DFT results

[HISS] MgO [Fm-3m], Nb on Mg's site, net spin 0 μB at charge +3 and 1 μB at charge +2 (remark: the carrier changes its orbital on the way; such barriers missed their lab check, and real ones can be far lower): Marcus-theory energy barrier to electron capture, initial charge +3 = 2.16 eV, E_b,p (classical, CC diagram, q = +2 before capture) = 0.58 eV, Marcus barrier for valence-band hole capture by the +2 charge state = 0.53 eV
[RPBE] 2H-moly disulfide, fluorine-oxygen pair (F_S–O_S), 2H phase, experimental lattice constants, charge state +1, C_3v symmetry: interatomic distance d_O–Mo from the defect O, averaged over 3 adjacent Mo atoms = 2.051 Å, interatomic distance d_F–Mo from the defect F, averaged over 3 adjacent Mo atoms = 2.239 Å
[r2SCAN+rVV10] ordered Mg0.5Zn0.5Se [P-4m2], silver interstitial defect (Ag_i), chemically ordered alloy: silver Bader net charge at a total defect charge of +1 = 0.10 e, silver Bader net charge at a total defect charge of -1 = 0.24 e
[DFT-LDA] monolayer CuGaP2S6 in the CuInP2S6 structure, P↑, relaxed from a polar initial configuration (remark: the same calculation in r2SCAN+rVV10 missed its lab check; another form is lower than the polar one): height of the mobile cation above the layer's middle = 1.321 Å
[r2SCAN on r2SCAN+rVV10 geometries] clean, dimerized Si0.5Ge0.5(100) with p(2x2) dimer buckling, Si atom (in F3Si; bonded to 3 F, and to Ge of the surface) of reacted SiF4 (split into F3Si (on Ge) and F (on Si)), surface coverage 0.82 nm⁻² (remark: one random arrangement of the alloy; other products may be lower): ground-state QTAIM charge of Si = 2.52 e, q_Bader(Si) with the core hole (hole charge included) = 2.41 e, Bader electrons gained by the adsorbate upon core-hole creation (overestimates the charge transfer) = 0.75
[rev-vdW-DF2] pristine (110) surface of rutile GeO2, ordered monolayer of the carboxylic acid C5H10O2 (R-COOH → RCOO* + H*, R = butyl, H* on a surface anion) (remark: not checked against measurements; sensitive to the slab's thickness; a small difference, which magnifies errors): differential reaction energy per molecule from 2.80 to 3.74 molecules/nm² (negative = favorable) = -1.6 eV
[PBEsol on rescaled r2SCAN geometries] NbAl3 (niobium trialuminide) [I4/mmm], boron interstitial defect (B_i), p(B2H6) = p(H2) = 1 bar, assuming no compound formation (remark: not checked against measurements): log₁₀ c_eq (dissolved B atoms per host atom, T = 100 °C) = -14.8, log₁₀ c_eq (dissolved B atoms per host atom, T = 400 °C) = -6.2, log₁₀ c_eq (dissolved B atoms per host atom, T = 800 °C) = -2.0
[r2SCAN+rVV10//rev-vdW-DF2] reaction Ru(dmbd)(CO)3(g) + Al(CH3)3(g) → RuAl(s) + 9/4 CHCCCH(g) + 3 CO(g) + 29/4 H2(g), dmbd: 2,3-dimethylbutadiene (remark: this method missed its lab check, putting depositions too far uphill): electronic energy change of the reaction, ΔE = 14.88 eV, Gibbs reaction energy at 200 °C, all gases at 1 bar each = 6.63 eV, Gibbs reaction energy at 300 °C, all gases at 1 bar each = 5.26 eV, Gibbs reaction energy at 400 °C, all gases at 1 bar each = 3.87 eV
[HSE06 on r2SCAN geometries] amorphous In-Ga oxide (In:Ga = 2:1), O atom (bonded to 4 In; 3.80 Å from the defect) at an O vacancy (charge 0; the missing O was bonded to 2 In and 1 Ga; nearest metals Ga at 1.6 Å, In at 1.9 Å, In at 2.6 Å, Ga at 3.1 Å and In at 3.6 Å) (remark: such values missed their lab check; a learned potential made the glass): electric quadrupole coupling constant C_Q of the O-17 nucleus = 4.07 MHz
[one-shot HSE06 on r2SCAN+rVV10 orbitals and geometries] free-standing (010)-cut slab of Pbca TiO2 (brookite) containing 6 layers of metal atoms, reference cell for hkl: 9.2 × 5.4 × 5.1 Å, adsorbate loading per face: 2 HF per 47 Å² (remark: not checked against measurements; these methods wrongly put other TiO2 phases below rutile): energy relative to bulk rutile (P42/mnm) and isolated HF at 0 K = -52.5 meV per cation, E_bulk(parent crystal) − E_bulk(rutile, P42/mnm) = -42.7 meV per cation
[DD-RSH-CAM] zinc-blende BP [F-43m], interstitial Mn (remark: a lower state may be missing; this method missed its lab check on levels): zero-phonon line for electron capture in charge state +2 = 1.26 eV, d_FC (electron capture, initial charge state +2) = 0.12 eV, average phonon energy for electron capture in charge state +2 = 62 meV, HR factor S, lower limit (e⁻ capture, charge state +2) = 1.9, classical electron capture barrier for charge state +2 = 2.84 eV, photoluminescence peak energy for radiative recombination of a conduction-band electron with the defect in charge state +2 = 1.14 eV
[PBEsol on r2SCAN geometries] Pt(111)/a-HfO2/Pt(111), H on O's site (1.9 Å into the amorphous HfO2 from the electrode's outer plane; nearest its centre are H at 0.0 Å, O at 1.0 Å and Pt at 2.1 Å) in a stack (remark: atoms' shifts narrowly missed their lab check; one small model of the interface; the stack has a lower, rebuilt form; includes a wider rearrangement of the stack; atoms move off their sites): initial-state Pt 4f core-level shift (CLS) in binding energy due to the defect for a single atom at 2.9 Å from its centre (lower in value of 2 inequivalent sites there) = -0.45 eV, initial-state contribution to the defect-induced Pt 4f binding-energy shift ΔE_B of an individual atom 2.9 Å from the defect center (algebraically higher of 2 distinct shifts at that distance) = 0.00 eV, defect-induced Hf 4f BE shift in the initial-state approximation (one atom, 3.0 Å from the defect center) = 0.15 eV, defect-induced Pt 4f BE shift in the initial-state approximation (one atom, 3.3 Å from the defect center) = -0.05 eV, defect-induced O 1s BE shift in the initial-state approximation (one atom, 3.4 Å from the defect center) = -0.22 eV, defect-induced O 1s BE shift in the initial-state approximation (one atom, 3.5 Å from the defect center) = -0.26 eV